| formula | space group | theory | remark | result |
|---|---|---|---|---|
| orthorhombic RbSr4(BO3)3 | Ama2 | r²SCAN | - | electrons per atom (filled shells, Rb 4p) 5.9; band centre from the valence band top (filled shells, Rb 4p) -9.83 eV; electrons per atom (filled shells, B 2p) 1.1; band centre from the valence band top (filled shells, B 2p) -3.88 eV; electrons per atom (filled shells, O 2p) 5.1; band centre from the valence band top (filled shells, O 2p) -2.25 eV |
| monoclinic Y4GeSiTe2 | P2/m | r2SCAN+rVV10 | metallic, and in good metals electrons carry most of the heat | bulk over shear modulus 1.53; longitudinal sound speed 4.78 km/s; transverse sound speed 2.82 km/s; mean sound speed 3.13 km/s; Debye temperature 309 K; minimum lattice thermal conductivity 0.64 W/(m K) |
| hexagonal dysprosium cobalt aluminum sulfide (Dy3CoAlS7) | P6_3 | r²SCAN | - | volume 20 Å³/atom |
| orthorhombic tantalum niobium germanide (TaNbGe) | Fmmm | r²SCAN | - | volume 17 Å³/atom |
| SrRhPdBi2 | P21/m | r2SCAN+rVV10 | - | interband ε2 (3 eV) 7.8; interband ε2 (5 eV) 7.7 |
| monoclinic TiVMo4 intermetallic | C2/m | r²SCAN | - | reflectance (450 nm) 59 %; reflectance (550 nm) 60 %; reflectance (633 nm) 60 %; reflectance (650 nm) 61 % |
| monoclinic scandium magnesium nitride (Sc3MgN) | Pm | r²SCAN | - | elastic constant (C44) 27.6 GPa; elastic constant (C55) 19.0 GPa; elastic constant (C66) 60.5 GPa; elastic constant (C15) 9.4 GPa; elastic constant (C25) -10.1 GPa; elastic constant (C35) -3.6 GPa |
| tetragonal copper nickel iron fluoride (CuNiFeF6) | P4_2nm | r2SCAN+U | - | mean Bader basin volume (Cu) 9.3 Å³; mean Bader basin volume (Ni) 8.8 Å³; mean Bader basin volume (Fe) 9.2 Å³; mean Bader basin volume (F) 12.7 Å³ |